MgAl2O4 spinel (Fd-3m), Pb_Al by HSE (remark: spin-orbit coupling matters here, and is left out; a charge may not be stable; the host's gap may be too narrow; this method missed its lab check) => charge-state transition level (-/2-) referenced to the VBM 7.12 eV, charge-state transition level (-/2-) under the CBM 0.06 eV
monoclinic HfO2 (P2_1/c), S_O–H_i pair, oxygen site having 3 hafnium neighbours, mean distance 2.08 Å, excess of spin-up over spin-down worth 1 μB at charge +2 and 0 μB at charge +1 by HSE (remark: it has rearranged away from the named sites; one charge is never the lowest (negative U)) => charge-state transition level (2+/+) referenced to the VBM 1.37 eV, charge-state transition level (2+/+) under the CBM 4.35 eV
cubic ordered Ga0.875Al0.125As (F-43m), Fe_Al, alloy with an ordered atomic arrangement by r²SCAN with HSE06 band edges (remark: spin-orbit coupling matters here, and is left out; less sure for a partly filled d or f shell; this method missed its lab check) => charge-state transition level (0/-) referenced to the VBM 0.73 eV, charge-state transition level (0/-) under the CBM 0.76 eV
cubic ordered In0.25Al0.75P (P-43m), B_i, alloy with an ordered atomic arrangement by r²SCAN with HSE06 band edges (remark: a lower state may be missing; a charge may not be stable; the host's gap may be too narrow) => charge-state transition level (2+/+) referenced to the VBM 0.52 eV, charge-state transition level (2+/+) under the CBM 1.89 eV
interstitial Be solute atom in hydrogen-containing amorphous silicon nitride (SiN:H, 20% H), most stable site in each amorphous cell, cell-averaged by PBEsol on r²SCAN geometries (remark: not checked against measurements; the glass is a bond-switching model; the guest binds to a flaw of the glass in some cells; this method may prefer other sites) => charge-state transition level (2+/0) referenced to the VBM 0.96 eV
tetragonal ordered In0.5Al0.5P (P-4m2), Cu_Al by r²SCAN with HSE06 band edges (remark: less sure for a partly filled d or f shell; this method missed its lab check) => charge-state transition level (-/2-) referenced to the VBM 1.14 eV, charge-state transition level (-/2-) under the CBM 1.13 eV
an extra Ga atom in amorphous La2O3, mean over cells' lowest sites by PBEsol on r²SCAN geometries (remark: not checked against measurements; a learned potential made the glass; charge or spin leaves the guest in some cells; this method may prefer other sites; a charge between them is left out, as it didn't stay on the guest) => charge-state transition level (3+/+) referenced to the VBM 2.31 eV
wurtzite AlN (P6_3mc), C_N–Va_Al pair, total magnetization (μB): 1 for q = +1, 0 for q = 0, metastable minimum for q = +1 by r²SCAN (remark: it has rearranged away from the named sites; one charge is never the lowest (negative U); the same atoms are lower as another defect; this method missed its lab check) => charge-state transition level (+/0) referenced to the VBM 1.53 eV, charge-state transition level (+/0) under the CBM 3.38 eV